* BaNiSn [P2_13], (110) surface plane, 9.7 Å film: r²SCAN electronic DOS in a window of about ±0.2 eV centered on the Fermi energy 0.489 states/eV per atom
* FeCo3Ga4 [P4/mmm], mercury incorporated on the gallium sublattice (next to 4 Co and 4 Fe), 1 in 16: r²SCAN (remark: doubtful) substitutional energy 1.63 eV